Computed values

Q: What does r2SCAN ΔSCF on r2SCAN+rVV10 geometries give for a Mo atom (bonded to 6 C) of intact adsorbed Mo(CO)6 on hydroxylated (0001) surface of wurtzite ZnO with 5.6 bridging OH groups per nm² (0.92 nm⁻² coverage) (remark: not checked against measurements; the slab has an unscreened polarization field; a bond of the surface opens; less sure for a transition metal in a compound)?
A: The core-level Mo 3d5/2 binding-energy shift relative to Mo bonded to 6 C in gaseous hexacarbonylmolybdenum is -3.79 eV, the initial-state part of the Mo 3d5/2 shift (relative to Mo bonded to 6 C in gaseous hexacarbonylmolybdenum) is -2.61 eV and the final-state (screening) part of the Mo 3d5/2 shift (relative to Mo bonded to 6 C in gaseous hexacarbonylmolybdenum) is -1.18 eV.

Task: estimate the PBEsol ΔSCF on r2SCAN+rVV10 geometries result for a Mo atom (bonded to 6 F, and to O of the surface) of intact adsorbed MoF6 on amorphous HfO2 with 6.7 F per nm² (coverage 0.84 per nm²) (remark: not checked against measurements; one small patch, and a learned potential made the glass; the surface is metastable, as it has a lower form; a bond of the surface opens; less sure, as electrons probably drifted into a level that the hole pulls down; less sure for a transition metal in a compound).
Answer: Mo 3d5/2 core-level shift with respect to Mo bound to 6 F atoms in gaseous MoF6 -3.37 eV